Calculated properties

orthorhombic AgBaLaSeTe2 [Cmcm, No. 63] / r2SCAN+rVV10 / computed SOC-corrected minimum direct gap 1.63 eV
orthorhombic Ga4Te3 [Pnnm, No. 58] / r2SCAN+rVV10 / computed SOC-corrected minimum direct gap 0.37 eV
Na2Ag2ThS4 [C2/m] / r2SCAN / computed SOC-corrected minimum direct gap 2.03 eV
Li4IBrCl2 [Pmn21] / r2SCAN+rVV10 / computed SOC-corrected minimum direct gap 5.19 eV
orthorhombic AgSe3SnY [Cmcm, No. 63] / r2SCAN / computed SOC-corrected minimum direct gap 1.74 eV
tetragonal AsO25Ta9 [I-4, No. 82] / r2SCAN / computed SOC-corrected minimum direct gap 3.35 eV
monoclinic PbSeO3 (lead(II) selenite) [P2_1/c, No. 14] / r2SCAN / computed SOC-corrected minimum direct gap 3.56 eV; vs experimental value: PbSeO3 (P21/m): band gap = 3.17 eV
NaTlAgCl3 [P21/m] / r2SCAN+rVV10 / computed SOC-corrected minimum direct gap 2.66 eV
monoclinic F8K2Pb3 [C2/m, No. 12] / r2SCAN / computed SOC-corrected minimum direct gap 3.48 eV
rhombohedral Ca2Cl6LiTl [R3, No. 146] / r2SCAN+rVV10 / computed SOC-corrected minimum direct gap 4.30 eV
rhombohedral Ag3S8SnY3 [R-3m, No. 166] / r2SCAN / computed SOC-corrected minimum direct gap 0.80 eV
Ba3WN4 [Pmn21] / r2SCAN / computed SOC-corrected minimum direct gap 2.02 eV
orthorhombic PbCN2 (lead carbodiimide) [Pnma, No. 62] / r2SCAN+rVV10 / computed SOC-corrected minimum direct gap 2.13 eV
rhombohedral Br2HgMg [R-3m, No. 166] / r2SCAN+rVV10 / computed SOC-corrected minimum direct gap 2.71 eV
AgBiGe2O6 [C2/c] / r2SCAN / computed SOC-corrected minimum direct gap 2.68 eV
monoclinic C8H22I6N2Pb [P2_1/c, No. 14] / r2SCAN+rVV10 / computed SOC-corrected minimum direct gap 1.76 eV
monoclinic BrCaS2Sb [C2/m, No. 12] / r2SCAN+rVV10 / computed SOC-corrected minimum direct gap 1.86 eV
ZnInGaTeSe3 [P1] / r2SCAN+rVV10 / computed SOC-corrected minimum direct gap 1.44 eV
Na2PtCl2F4 [C2/m] / r2SCAN / computed SOC-corrected minimum direct gap 2.46 eV
Li3Tl3CdBr8 [R-3m] / r2SCAN+rVV10 / computed SOC-corrected minimum direct gap 2.86 eV
monoclinic CsHg2Rb3Sn2 [Pm, No. 6] / r2SCAN / computed SOC-corrected minimum direct gap 0.47 eV
rhombohedral Cl2HgMg [R-3m, No. 166] / r2SCAN+rVV10 / computed SOC-corrected minimum direct gap 2.25 eV
rhombohedral CsIBr2 (cesium dibromoiodate(I)) [R-3m, No. 166] / r2SCAN+rVV10 / computed SOC-corrected minimum direct gap 2.44 eV
monoclinic Cl6Cs3Rb2Tl [C2/m, No. 12] / r2SCAN+rVV10 / computed SOC-corrected minimum direct gap 4.26 eV